First-principles data

ReMoS₄, freestanding sheet, biaxially strained in plane by +4.5% / LDA / density of states N(E) averaged over approximately EF ± 0.2 eV 0.378 states/eV per atom
Bi2Se3 in R-3m, at 2 GPa / LAK / density of states N(E) averaged over approximately EF ± 0.2 eV 0.136 states/eV per atom
hexagonal GaAu₂Cd in No. 194 / r2SCAN / density of states N(E) averaged over approximately EF ± 0.2 eV 0.194 states/eV per atom
tetragonal Al₃LaMg₄ in No. 123, fixed Mg₄LaGa₃ cell / HSE06 / density of states N(E) averaged over approximately EF ± 0.2 eV 0.327 states/eV per atom / GH 33.50 GPa / polycrystalline Young's modulus (Hill) 84.97 GPa / elastic stiffness coefficient c11 100.2 GPa / elastic stiffness coefficient c12 40.95 GPa / elastic stiffness coefficient c13 40.71 GPa